Computed values

a-SiO<sub>2</sub> slab carrying 1.4 free OH per nm² of surface, etch step (*O)2SiF2 + HF(g) + H2O(g) → (*O)SiF3 + *OH + H2O(g) (HF breaking the Si-O back bond, with H2O as the proton's relay; once the site has reacted with 1 HF), at the Si that starts bonded to F at 1.58, F at 1.58, O at 1.59 and O at 1.60 Å, whose 1.60 Å bond breaks, 1.45 nm² cell by HSE06-D3(BJ)//r2SCAN+rVV10 with a ωB97M-V cluster correction (remark: r2SCAN+rVV10 missed its lab check on barriers; a better way to the gas may need less; a higher saddle may lie on the way; one patch of a glass that a learned potential made; one site of one small amorphous model; the saddle covers only a later part of the step; the saddle may be that of another motion; the surface is metastable, as it has a lower form) => overall activation barrier including desorption (largest uphill energy difference from any state to a later one) 1.16 eV